Computed values

compound; symmetry; system; functional; remark; result
Mn₂FeCo; Immm; +2.4% (001) biaxial strain; PBEsol; -; "maximum distance from Fe to its first-shell neighbors 2.456 Å; relative change in the (001) interplanar spacing -1.653 %"
MnFePtNi; Pmmm; ε_[100] = -1.5%, uniaxial; PBE; -; "maximum distance from Fe to its first-shell neighbors 2.696 Å; mean transverse normal strain 0.748 %"
NiFe; C2/m; ε_[010] = +3%, uniaxial; PBE; -; "maximum distance from Fe to its first-shell neighbors 2.584 Å; mean transverse normal strain -0.879 %"
MnFeB₈; P2/m; ε_[001] = -3%, uniaxial; PBE; -; "maximum distance from Fe to its first-shell neighbors 2.259 Å; mean transverse normal strain 0.545 %"
MnP-type FeAs; Pnma; -; PBEsol; -; maximum distance from Fe to its first-shell neighbors 2.458 Å
FeMnNi; Fmm2; ε_[100] = +1%, uniaxial; PBE; -; "maximum distance from Fe to its first-shell neighbors 2.517 Å; mean transverse normal strain -0.329 %"
marcasite-type FeP₂; Pnnm; +1.5% (001) biaxial strain; PBEsol; -; "maximum distance from Fe to its first-shell neighbors 2.249 Å; relative change in the (001) interplanar spacing -0.649 %"
RuFe4; Fmmm; -; PBEsol; -; maximum distance from Fe to its first-shell neighbors 2.950 Å
MnFe2; Fmmm; -1.6% biaxial strain in the (010) plane; PBE; -; "maximum distance from Fe to its first-shell neighbors 2.441 Å; relative change in the (010) interplanar spacing 1.297 %"
BaFe₂S₃; Cmcm; ε_[100] = -1.5%, uniaxial; PBE; doubtful; "maximum distance from Fe to its first-shell neighbors 2.175 Å; mean transverse normal strain 0.435 %"
Sc4Fe2InAl; Pmmm; +1.2% biaxial strain in the (010) plane; PBE; -; "maximum distance from Fe to its first-shell neighbors 2.736 Å; relative change in the (010) interplanar spacing -0.779 %"
FeCo₉; Amm2; external pressure of 3 GPa; PBE; -; "maximum distance from Fe to its first-shell neighbors 2.504 Å; ΔV/V -1.383 %"
FePtNi₂; Pmm2; ε_[100] = +0.75%, uniaxial; PBEsol; -; "maximum distance from Fe to its first-shell neighbors 2.647 Å; mean transverse normal strain -0.265 %"
FeCo3; Cmmm; +2.25% uniaxial strain along [001]; PBEsol; -; "maximum distance from Fe to its first-shell neighbors 2.537 Å; mean transverse normal strain -0.682 %"
CoFe; Cm; +2.4% uniaxial strain along [100]; PBEsol; -; "maximum distance from Fe to its first-shell neighbors 2.446 Å; mean transverse normal strain -0.831 %"
MnFePt2; Pmmm; +0.8% uniaxial strain along [010]; PBE; -; "maximum distance from Fe to its first-shell neighbors 2.769 Å; mean transverse normal strain -0.301 %"
Fe₃Co₂Ni₇; Pmm2; -; PBEsol; -; maximum distance from Fe to its first-shell neighbors 2.480 Å
FeRuCo₂Ni₂; Pm; ε_[010] = +1%, uniaxial; PBE; -; "maximum distance from Fe to its first-shell neighbors 2.575 Å; mean transverse normal strain -0.300 %"
Fe₅Ni₃; Cmmm; -1.2% (100) biaxial strain; LDA; -; "maximum distance from Fe to its first-shell neighbors 2.463 Å; relative change in the (100) interplanar spacing 0.658 %"
MnFeNi₂; Pmm2; ε_[100] = -1.2%, uniaxial; PBEsol; -; "maximum distance from Fe to its first-shell neighbors 2.495 Å; mean transverse normal strain 0.234 %"
MnFeNiO₄; Imma; ε_[100] = +1.6%, uniaxial; PBEsol; -; "maximum distance from Fe to its first-shell neighbors 1.896 Å; mean transverse normal strain -0.548 %"
MnFe₂Pt₄Ni₅; Pmm2; -2% (100) biaxial strain; LDA; -; "maximum distance from Fe to its first-shell neighbors 2.658 Å; relative change in the (100) interplanar spacing 2.431 %"
Fe₃Co₃Ni₂; Pmmm; -; PBEsol; -; maximum distance from Fe to its first-shell neighbors 2.516 Å
FeOsBi₂I₂; P2/m; +3% (100) biaxial strain; PBEsol; -; "maximum distance from Fe to its first-shell neighbors 2.730 Å; relative change in the (100) interplanar spacing -2.319 %"
FeNi₂; Cmmm; -0.75% (100) biaxial strain; PBE; -; "maximum distance from Fe to its first-shell neighbors 2.529 Å; relative change in the (100) interplanar spacing 0.875 %"
MnFe2Co2; Fmmm; -; PBEsol; -; maximum distance from Fe to its first-shell neighbors 2.423 Å
Fe₇Co; Immm; -; PBEsol; -; maximum distance from Fe to its first-shell neighbors 2.435 Å
FeCo₂NiB₄; Amm2; -; PBEsol; -; maximum distance from Fe to its first-shell neighbors 2.099 Å
Fe₅Co₃; C2/m; -1.2% (001) biaxial strain; PBEsol; -; "maximum distance from Fe to its first-shell neighbors 2.437 Å; relative change in the (001) interplanar spacing 0.973 %"
Fe₂CoNiB₂; Fmm2; -; LDA; -; maximum distance from Fe to its first-shell neighbors 2.636 Å
RuFeTe₂Se₂; P2/m; +1% (100) biaxial strain; PBE; doubtful; "maximum distance from Fe to its first-shell neighbors 2.538 Å; relative change in the (100) interplanar spacing -0.719 %"
FePdAs₂Se₂; P2₁; external pressure of 10 GPa; PBEsol; -; "maximum distance from Fe to its first-shell neighbors 2.336 Å; ΔV/V -6.152 %"